DFT results

Co2MnSc (Fm-3m) by r2SCAN, quasi-harmonic to first order -> mean linear thermal expansion coefficient at 300 K from r2SCAN 13.8 ×10⁻⁶ K⁻¹, average linear thermal expansion coefficient from 300 to 1000 K calculated with r2SCAN 15.4 ×10⁻⁶ K⁻¹, average Grüneisen parameter at 300 K (r2SCAN) 1.85, r2SCAN thermal pressure coefficient at 300 K 5.40 MPa/K